Computed values

| Formula | Case | Theory | Remark | Initial-state O 1s binding-energy shift (relative to its element's mean in the defect-free film) [eV] | Initial-state O 1s binding-energy shift (relative to the same atom without the defect) [eV] |
|---|---|---|---|---|---|
| InGaZnO4 (amorphous, low density, 4.75 g/cm³) | O atom (bonded to 1 In and 3 Ga; to 1 In and 2 Ga without the defect; 2.81 Å from the defect) at an O vacancy holding one H (charge -1; as H on metal; the missing O was bonded to 2 In, 1 Ga and 1 Zn; nearest metals Zn at 2.1 Å, Ga at 2.2 Å, In at 2.6 Å, Ga at 3.2 Å and In at 3.2 Å) | r2SCAN | not checked against measurements; a learned potential made the glass; it may ionize in a larger cell; metals trap two of the electrons, and in HSE06 such forms are almost never as stable as charge +1; includes a lasting rearrangement of the glass; without the cell's charged background, about 0.2 eV higher per unit of positive charge; with the core hole its sign may differ | -0.13 | -0.19 |